Computed values

formula & space group & system & functional & remark & result & experiment \\
\hline
Zr3Ni4Sb4 & I-42m & - & DFT-r2SCAN & - & crystal density 7.47 g cm⁻³; energy relative to competing phases -72 meV/atom; atomization energy per atom 4.90 eV/atom & - \\
ordered Cd$_{0.5}$Zn$_{0.5}$Te$_{0.25}$Se$_{0.75}$ & C2, #5 & - & DFT-HSE06 & - & calculated energy band gap 1.78 eV & - \\
Al$_2$MgTe$_4$ & I$\bar{4}$, #82 & - & DFT-HSE06 & - & calculated direct gap E$_g$^dir 3.03 eV & - \\
PbLi$_2$O$_3$ & C2/c, #15 & - & diffusion Monte Carlo on cohesion (with LDA's fixed nodes) & - & cohesive energy E$_{coh}$ from diffusion quantum Monte Carlo 4.06 eV/atom & - \\
Rb2GeTeO6 & R3 & - & DFT-HSE06 & - & calculated direct gap E$_g$^dir 4.76 eV; calculated band-gap energy (incl. SOC) 4.58 eV & - \\
Bi$_2$In$_2$Sr & P6$_3$/mmc, #194 & nonmagnetic calculation & r2SCAN+rVV10 & - & elastic shear modulus 20 GPa; tensile modulus 50.9 GPa & - \\
Li2Ca2P6O18·8H2O & P-1 & - & r2SCAN+rVV10 & - & volume 9.9 Å^3/atom & - \\
La3YO6 & Ia-3 & (111) surface & DFT-r2SCAN & - & ionization potential (IP) 4.92 eV & - \\
NH$_4$FePO$_4$·H$_2$O & Pc, #7 & - & r2SCAN+U+rVV10 & - & calculated direct gap E$_g$^dir 3.34 eV & - \\
SbI & C2/m, #12 & - & diffusion Monte Carlo on cohesion (with LDA's fixed nodes) & - & cohesive energy E$_{coh}$ from diffusion quantum Monte Carlo 2.152 eV/atom & - \\
FeLaC$_2$ & Amm2, #38 & - & DFT-r2SCAN & - & enthalpy of formation -0.21 eV/atom & - \\
K$_2$B$_2$S$_7$ & C2/c, #15 & - & DFT-r2SCAN & - & crystal density 2.13 g cm⁻³; energy relative to competing phases -19 meV/atom; atomization energy per atom 3.93 eV/atom & - \\
NiTeO4 & P21/c & - & DFT (HSE06) & - & HSE06 starting-point band gap for G0W0 2.67 eV & - \\
VMg$_6$O$_8$ & Fm$\bar{3}$m, #225 & - & r2SCAN+U & the magnetic order is undecided & maximum on-site magnetic moment 0.80 μ_B; saturation magnetization 0.08 T; energy of the lowest non-ferromagnetic order relative to the ferromagnetic state 0.0 meV per magnetic atom & - \\
Ba2CuGeSi2 & Fmmm & - & DFT-r2SCAN & - & enthalpy of formation -0.53 eV/atom & - \\
alpha-Ca$_3$N$_2$ & - & - & DFT-r2SCAN & - & calculated energy band gap 1.54 eV & band gap 1.55 eV (α, anti-bixbyite) \\
Co$_3$Mn$_5$ & Cmmm, #65 & (110) face & DFT-r2SCAN & - & electron work function 3.89 eV & - \\
Ni6SnTe2 & I-4m2 & - & DFT-r2SCAN & - & crystal density 8.43 g cm⁻³; energy relative to competing phases 101 meV/atom; atomization energy per atom 4.05 eV/atom; DOS at the Fermi level 0.60 per eV per atom & - \\
CuPt-ordered GaAlAs2 & R3m & - & DFT-r2SCAN & - & crystal density 4.48 g cm⁻³; energy relative to competing phases 3 meV/atom; atomization energy per atom 3.58 eV/atom & - \\
Li8La4TiNb7O28 & Cm & - & DFT-r2SCAN & - & magnetic moment per atom 0.00 μB/atom & - \\
NiAu7 & Fm-3m & - & DFT-r2SCAN & - & volume 16.7 Å^3/atom & - \\
Ca3Rh4Ge13 & Pm-3n & (110) surface & DFT-r2SCAN & - & surface formation energy 0.89 J m-2 & - \\
LaNa$_3$O$_3$ & Pm$\bar{3}$m, #221 & - & QSGW with the vertex & - & E$_g$ (QSGW with vertex corrections) 4.03 eV; minimum vertical gap E$_g$,dir at the vertex-corrected QSGW level 4.03 eV & - \\
cubic SnRb$_2$I$_6$ & - & - & r2SCAN+rVV10 & - & crystal density 4.58 g cm⁻³; energy relative to competing phases 11 meV/atom; atomization energy per atom 2.54 eV/atom & - \\
Al$_2$AuCuS$_4$ & I$\bar{4}$2m, #121 & - & DFT-HSE06 & - & volume 19.7 Å^3/atom & - \\
AlMnMg & Imma, #74 & double counting: fixed, bands: r2scan, kelvin: 600 & r2SCAN+DMFT at 600 K with a fixed double counting, paramagnetic & - & paramagnetic DMFT band gap 0.0 eV; largest long-lived local moment along one axis in paramagnetic DMFT 2.60 μ_B; highest DMFT-calculated instantaneous local moment along the quantization axis 2.99 μ_B & - \\
NiCa$_2$Si & R3m, #160 & - & DFT-r2SCAN & - & enthalpy of formation -0.46 eV/atom & - \\
VO2(B) & C2/m & - & DFT-r2SCAN & - & saturation magnetization 0.34 T; Fermi-level spin polarization magnitude 100 %; energy of the lowest non-ferromagnetic order relative to the ferromagnetic state 10 meV per magnetic atom & - \\
NaFeAlH6 & P312 & - & DFT-HSE06 & - & calculated energy band gap 3.51 eV & - \\
CaMg$_2$P$_2$O$_8$ & P$\bar{3}$, #147 & - & DFT-r2SCAN & - & magnetic moment per atom 0.00 μB/atom & - \\
Rh$_2$BaGe$_4$S$_6$ & Pbca, #61 & - & a learned potential, harmonic, on a structure that the potential relaxed and DFT didn't & - & lowest Γ-point optical phonon frequency from a machine-learned potential (negative if imaginary) 24 cm⁻¹; MLIP highest zone-center phonon frequency without the non-analytical correction 427 cm⁻¹; MLIP-predicted frequency of the softest cell-doubling mode (negative for an unstable mode) 15 cm⁻¹; frequency of the most unstable phonon mode with a machine-learned interatomic potential (negative, or 0 if all modes are stable) 0 cm⁻¹; highest phonon wavenumber calculated with a machine-learning force field 429 cm⁻¹; MLIP-predicted mean phonon wavenumber 222 cm⁻¹ & - \\
B2 AlSc & Pm$\bar{3}$m, #221 & (210) face & DFT-r2SCAN & - & electron work function 3.68 eV & - \\